{"compound": "PtNiGe₂", "space_group": "P2₁/m, monoclinic", "system": "(010) slab, d_slab = 3.6 Å", "method": "PBEsol", "surface energy σ [J m⁻²]": 1.21}
{"compound": "BiSbSeTe₂", "space_group": "C2/m, monoclinic", "method": "PET-MAD-S 1.6+D3(BJ) (machine-learned potential)", "incompressibility [GPa]": 35}
{"compound": "K₃NbO₈", "space_group": "I-42m, tetragonal", "system": "neutral O vacancy (V_O) (3-fold site), cell size N_atoms = 24", "method": "r2SCAN+D3(BJ)", "calculated maximum gap around the Fermi energy [eV]": 3.243, "calculated E_LUMO − E_HOMO [eV]": 3.243}
{"compound": "In₂AlGaP₄", "space_group": "Cm, monoclinic", "method": "PBEsol", "formation energy from the elements [eV per atom]": -0.32}
{"compound": "Cs₂GeCS", "space_group": "P-6m2, hexagonal", "system": "(11-20) slab, d_slab = 5.4 Å", "method": "PBEsol", "remark": "doubtful: the cells may differ in a second way, such as a distortion that only some of them made, so their differences needn't come from the stated change", "mean nearest-neighbour (NN) spacing [Å]": 2.722, "slab thickness d between the centres of the outermost atoms [Å]": 5.679, "shortest interatomic distance [Å]": 1.416}
{"compound": "ZrTi2N3", "space_group": "I4/mmm", "system": "(110) surface, 8.8 Å film", "method": "PBE", "electron work function [eV]": 2.48}
{"compound": "InAl₂GaAs₃Sb", "space_group": "Cm, monoclinic", "system": "(010) slab, d_slab = 4.2 Å", "method": "LDA", "remark": "doubtful: it includes the strain energy of another functional's geometry", "surface energy σ [J m⁻²]": 0.62}
{"compound": "MgCdHg₃ZnTe₆", "space_group": "P1, triclinic", "method": "SevenNet-l3i5 (machine-learned potential)", "aggregate shear-wave velocity VS [km s⁻¹]": 1.413, "Debye temperature (elastic) [K]": 144.1}